| Compound | Symmetry | System | Method | Remark | Result |
|---|---|---|---|---|---|
| CsKZrS₃ | C2/c, no. 15 | Tb(K) | r²SCAN+rVV10 with HSE06 band edges | further charges may be stable; 4f levels left out | transition level above valence band (+2/+1) 1.96 eV; transition level below conduction band (+2/+1) 1.04 eV |
| struvite (NH₄MgPO₄·6H₂O) | - | Vac(O) | HSE06 | further charges may be stable | transition level above valence band (+2/0) 2.53 eV; transition level below conduction band (+2/0) 4.19 eV |
| Sb8Se9S3 | P-1 | S vacancy, site 2i at 0.18 0.94 0.12 | DD-RSH-CAM | further charges may be stable | transition level above valence band (+2/0) 1.01 eV; transition level below conduction band (+2/0) 0.43 eV; transition level above valence band (0/-2) 1.09 eV; transition level below conduction band (0/-2) 0.35 eV |
| 3R-LaCuO₂ | - | Cuᵢ | DD-RSH-CAM | further charges may be stable | transition level above valence band (+1/0) 3.21 eV; transition level below conduction band (+1/0) 1.56 eV; transition level above valence band (0/-1) 3.87 eV; transition level below conduction band (0/-1) 0.90 eV |
| BeZnSi2P4 | I-4 | O on P's site | HSE06 | further charges may be stable | transition level above valence band (+1/-1) 1.41 eV; transition level below conduction band (+1/-1) 0.56 eV |
| InAl2Sb3 | Cc | Mg on Al's site, site 4a at 0.0 0.25 0.5 | r²SCAN+rVV10 with HSE06 band edges | - | transition level above valence band (0/-1) 0.03 eV; transition level below conduction band (0/-1) 1.59 eV |
| cadmium tetraphosphide (CdP₄) | P2₁/c, no. 14 | Si(P), at (0.4, 0.6, 0.1) on a 4e lattice site | HSE06 | - | transition level above valence band (0/-1) 0.00 eV; transition level below conduction band (0/-1) 1.03 eV |
| α-alumina | R-3c, no. 167 | Li(Al) | HSE06 | the host may rearrange around Li_Al(+1) | transition level above valence band (+1/0) 0.80 eV; transition level below conduction band (+1/0) 7.30 eV |
| CuPt-ordered Ga2AsP | R3m | interstitial P | r²SCAN with HSE06 band edges | - | transition level above valence band (+1/0) 0.66 eV; transition level below conduction band (+1/0) 1.19 eV; transition level above valence band (0/-1) 1.02 eV; transition level below conduction band (0/-1) 0.83 eV |
| beta-silicon nitride | - | Oᵢ-Hᵢ pair | r²SCAN | the host may rearrange around H_i–O_i(-1) | transition level above valence band (+1/-1) 0.54 eV; transition level above valence band (-1/-3) 4.51 eV |
| GaTeCl | Pnnm, no. 58 | F(Te) | r²SCAN+rVV10 with HSE06 band edges | further charges may be stable | transition level above valence band (+1/-1) 1.30 eV; transition level below conduction band (+1/-1) 1.72 eV |
| OII-hafnium oxide | - | Oᵢ | r²SCAN with HSE06 band edges | - | transition level above valence band (+2/+1) 0.38 eV; transition level below conduction band (+2/+1) 4.60 eV; transition level above valence band (+1/0) 0.86 eV; transition level below conduction band (+1/0) 4.11 eV; transition level above valence band (0/-2) 3.34 eV; transition level below conduction band (0/-2) 1.64 eV |
| Mg₂Al₂S₅ | P-3m1, no. 164 | S(Al) | r²SCAN+rVV10 with HSE06 band edges | - | transition level above valence band (0/-1) 1.06 eV; transition level below conduction band (0/-1) 1.87 eV; transition level above valence band (-1/-2) 1.97 eV; transition level below conduction band (-1/-2) 0.96 eV; transition level above valence band (-2/-3) 2.03 eV; transition level below conduction band (-2/-3) 0.91 eV |
| HgGa₄As₄Se | R3m, no. 160 | Li(Hg) | DD-RSH-CAM | - | transition level above valence band (0/-1) 0.02 eV; transition level below conduction band (0/-1) 1.13 eV |
| 1T-hafnium disulfide | - | W(Hf) | HSE06 | - | transition level above valence band (+2/+1) 0.36 eV; transition level below conduction band (+2/+1) 1.52 eV; transition level above valence band (+1/0) 0.73 eV; transition level below conduction band (+1/0) 1.14 eV; transition level above valence band (0/-1) 1.11 eV; transition level below conduction band (0/-1) 0.77 eV |
| cesium potassium antimonide (CsK₂Sb) | Fm-3m, no. 225 | Ba(K) | r²SCAN+rVV10 with HSE06 band edges | - | transition level above valence band (+1/0) 1.76 eV; transition level below conduction band (+1/0) 0.01 eV |
| m-zirconia | - | S(O), at (0.43, 0.17, 0.66) on a 4e lattice site | DD-RSH-CAM | further charges may be stable | transition level above valence band (+4/+2) 2.30 eV; transition level below conduction band (+4/+2) 3.98 eV; transition level above valence band (+2/0) 2.86 eV; transition level below conduction band (+2/0) 3.42 eV; transition level above valence band (0/-2) 5.89 eV; transition level below conduction band (0/-2) 0.38 eV |
| SrCu₂GeSe₄ | Ama2, no. 40 | Vac(Sr) | r²SCAN with HSE06 band edges | further charges may be stable | transition level above valence band (-1/-2) 0.25 eV; transition level below conduction band (-1/-2) 1.45 eV |
| SrGaTaO₅ | C2/c, no. 15 | F(O), at (0, 0.06, 0.25) on a 4e lattice site | r²SCAN with HSE06 band edges | further charges may be stable | transition level above valence band (+1/0) 4.73 eV; transition level below conduction band (+1/0) 0.49 eV |
| BaAg₂MgV₂O₈ | P-3, no. 147 | F(O), 2d site at (1/3, 2/3, 0.98) | r²SCAN with HSE06 band edges | further charges may be stable | transition level above valence band (+1/0) 2.82 eV; transition level below conduction band (+1/0) 1.61 eV |
| tantalum(V) nitride (Ta₃N₅) | Cmcm, no. 63 | C(Ta), 8f site at (0, 0.13, 0.56) | HSE06 | - | transition level above valence band (+3/-1) 1.03 eV; transition level below conduction band (+3/-1) 1.21 eV |
| gamma-yttrium disilicate | P2₁/c, no. 14 | C(O), 2a site at (0, 0, 0) | HSE06 | further charges may be stable | transition level above valence band (+4/0) 2.34 eV; transition level below conduction band (+4/0) 4.39 eV; transition level above valence band (0/-1) 3.80 eV; transition level below conduction band (0/-1) 2.92 eV; transition level above valence band (-1/-2) 4.69 eV; transition level below conduction band (-1/-2) 2.03 eV |
| Mg2ZnSe2S | Cmc21 | S on Se's site | r²SCAN with HSE06 band edges | - | transition level above valence band (+1/0) 0.15 eV; transition level below conduction band (+1/0) 3.39 eV |
| 2H-molybdenum diselenide | - | Se(Mo) | HSE06 | further charges may be stable | transition level above valence band (0/-1) 0.73 eV; transition level below conduction band (0/-1) 0.68 eV |
| AgZnAsO4 | I-4 | Mo on As's site | HSE06 | further charges may be stable | transition level above valence band (+1/0) 2.72 eV; transition level below conduction band (+1/0) 0.08 eV |
| CaSi(BO₃)₂ | R-3, no. 148 | Li(Ca) | HSE06 | further charges may be stable | transition level above valence band (0/-1) 1.00 eV; transition level below conduction band (0/-1) 6.86 eV |
| CsSb(PO₄)₂ | P-3, no. 147 | N(O), 6g (0.06, 0.35, 0.37) | r²SCAN with HSE06 band edges | - | transition level above valence band (+1/0) 0.58 eV; transition level below conduction band (+1/0) 4.66 eV; transition level above valence band (0/-1) 2.59 eV; transition level below conduction band (0/-1) 2.65 eV |
| barium dititanate (BaTi₂O₅) | Pnma, no. 62 | La(Ba) | r²SCAN with HSE06 band edges | further charges may be stable | transition level above valence band (+1/0) 4.00 eV; transition level below conduction band (+1/0) 0.54 eV |
| Y3CuO6 | P-1 | V on Cu's site | HSE06 | further charges may be stable | transition level above valence band (+2/+1) 0.74 eV; transition level below conduction band (+2/+1) 1.52 eV; transition level above valence band (+1/0) 1.60 eV; transition level below conduction band (+1/0) 0.65 eV |
| 3R-MoSeS | R3m | Se vacancy | DD-RSH-CAM | - | transition level above valence band (0/-1) 0.64 eV; transition level below conduction band (0/-1) 0.70 eV; transition level above valence band (-1/-2) 1.08 eV; transition level below conduction band (-1/-2) 0.26 eV |
| indium(III) telluride (In₂Te₃) | I4₁md, no. 109 | Teᵢ | HSE06 | further charges may be stable | transition level above valence band (0/-2) 1.61 eV; transition level below conduction band (0/-2) 0.30 eV |
| HgGa₄P₄Se | R3m, no. 160 | P(Se) | r²SCAN with HSE06 band edges | - | transition level above valence band (+1/-1) 0.19 eV; transition level below conduction band (+1/-1) 1.45 eV |